Computed values

* (101) surface of α-cristobalite SiO2 with 4.9 Q³ silanols/nm², band of the umbrella of CH3 bonded to N (6 modes per cell) at the reacting site after the step O-SiMe3* + Sn(NMe2)4 → O-Sn(NMe2)3* + SiMe3(NMe2) (earlier: SiMe3(NMe2) binds at O-H and loses NMe2 as HNMe2), slab model with a cell area of 1.6 nm²: DFT-PBEsol (remark: not checked against measurements; the product may have lower forms) IR intensity per cell with the field normal to the surface 2.4 km/mol